Q: What does DFT (r2SCAN) give for Li/B co-substituted wurtzite ZnO with cation-site fractions of 4.17% Li and 4.17% B (zero external stress, single Zn₄₄Li₂B₂O₄₈ SQS cell, lowest-lying free (unconstrained) switching path found, 48-f.u. cell) (remark: not checked against measurements)?
A: The switching barrier is 57.0 meV per formula unit.

Task: estimate the DFT (r2SCAN) result for wurtzite GaN with In on 8.33% of the cation sites ((0001) film at -2% biaxial strain, one quasi-random Ga44In4N48 cell, uniform polarization reversal through the layered hexagonal structure) (remark: not checked against measurements).
Answer: switching barrier 642.6 meV per formula unit, energy of the reversed state relative to the start, with the dopants left in place 0.0 meV per formula unit and spontaneous polarization (half the charge switched along c) 139.0 μC/cm²

Task: estimate the r²SCAN+rVV10 result for the polar Pca2₁ phase of HfO₂ with 12.5 cat.% Sc and 6.25 cat.% Mo (zero external stress, single Hf₂₆Sc₄Mo₂O₆₄ SQS cell, concerted ferroelectric switching via tetragonal geometry) (remark: not checked against measurements; the tetragonal structure is distorted).
Answer: switching barrier 53.0 meV per formula unit, energy of the reversed state relative to the start, with the dopants left in place 2.2 meV per formula unit and spontaneous polarization (half the charge switched along c) 50.6 μC/cm²

Task: estimate the DFT (r2SCAN) result for polar orthorhombic (Pca21) Hf0.5Zr0.5O2 with Ti on 12.5% of the cation sites ((001) film at 0% biaxial strain, one quasi-random Hf14Zr14Ti4O64 cell, lowest unconstrained path found for polarization reversal in 32 formula units) (remark: not checked against measurements).
Answer: switching barrier 26.1 meV per formula unit

Q: What does DFT (LDA) give for polar orthorhombic Hf₀.₅Zr₀.₅O₂ with Sn substituting for 6.25% of the cations ((111) thin film, in-plane biaxial strain +2%, one Hf₁₅Zr₁₅Sn₂O₆₄ quasirandom supercell, homogeneous ferroelectric switching along the polar/spacer layer-exchange path) (remark: not checked against measurements; another path to the same state is lower)?
A: The switching barrier is 87.6 meV per formula unit.

Task: estimate the DFT (PBEsol) result for the polar Pca2₁ phase of Hf₀.₅Zr₀.₅O₂ with 3.12 cat.% Mg and 3.12 cat.% W (no applied stress, one quasirandom Hf₁₅Zr₁₅MgWO₆₄ supercell, single-domain homogeneous reversal, Pbcm-mediated, O crossing from one side of the cation planes to the other) (remark: not checked against measurements).
Answer: switching barrier 149.5 meV per formula unit, energy of the reversed state relative to the start, with the dopants left in place 0.1 meV per formula unit and spontaneous polarization (half the charge switched along c) 68.3 μC/cm²

Q: What does r²SCAN+rVV10 give for polar orthorhombic (Pca21) Hf0.5Zr0.5O2 with Ca on 6.25% of the cation sites and compensating vacancies on 3.12% of the O sites ((111) film at +2% biaxial strain, one quasi-random Hf15Zr15Ca2O62 cell, uniform polarization reversal with oxygen crossing the cation planes, through Pbcm) (remark: not checked against measurements)?
A: The switching barrier is 150.3 meV per formula unit, the energy of the reversed state relative to the start, with the dopants left in place is 0.2 meV per formula unit, the spontaneous polarization (half the charge switched along c) is 67.3 μC/cm² and the spontaneous polarization (normal to the film) is 38.1 μC/cm².

Task: estimate the DFT (r2SCAN) result for polar orthorhombic (Pca21) HfO2 with Mg on 6.25% of the cation sites and compensating vacancies on 3.12% of the O sites ((111) film at -2% biaxial strain, one quasi-random Hf30Mg2O62 cell, uniform polarization reversal with the polar and spacer layers swapping roles) (remark: not checked against measurements).
Answer: switching barrier 55.0 meV per formula unit, energy of the reversed state relative to the start, with the dopants left in place 48.0 meV per formula unit and spontaneous polarization (half the charge switched along c) 45.7 μC/cm²

Q: What does DFT (r2SCAN) give for Hf₀.₅Zr₀.₅O₂:Mg (Pca2₁, 6.25% cation-site substitution, 3.12% of O sites vacant for charge balance) (Hf₁₅Zr₁₅Mg₂O₆₂ SQS (one configuration), (001) film strained biaxially by -2%, collective polarization reversal, o-t-o path) (remark: not checked against measurements)?
A: The switching barrier is 31.9 meV per formula unit, the energy of the reversed state relative to the start, with the dopants left in place is 10.4 meV per formula unit and the spontaneous polarization (half the charge switched along c) is 48.9 μC/cm².

Task: estimate the HSE06 on r²SCAN+rVV10 geometries result for polar orthorhombic ZrO₂ with Ce substituting for 12.5% of the cations (Zr₂₈Ce₄O₆₄ SQS (one configuration), (001) film strained biaxially by 0%, collective polarization reversal, o-t-o path) (remark: not checked against measurements).
Answer: switching barrier 25.5 meV per formula unit

Q: What does r²SCAN+rVV10 give for polar orthorhombic (Pca21) ZrO2 with Sr on 3.12% of the cation sites and Nb on 6.25% of the cation sites (stress-free, one quasi-random Zr29Nb2SrO64 cell, uniform polarization reversal with the polar and spacer layers swapping roles) (remark: not checked against measurements)?
A: The switching barrier is 33.8 meV per formula unit, the energy of the reversed state relative to the start, with the dopants left in place is -0.6 meV per formula unit and the spontaneous polarization (half the charge switched along c) is 53.5 μC/cm².

Task: estimate the r²SCAN+rVV10 result for wurtzite GaN with Mg on 16.7% of the cation sites and Zr on 16.7% of the cation sites ((0001) film at +2% biaxial strain, one quasi-random Ga32Mg8Zr8N48 cell, lowest unconstrained path found for polarization reversal in 48 formula units) (remark: not checked against measurements).
Answer: switching barrier 77.6 meV per formula unit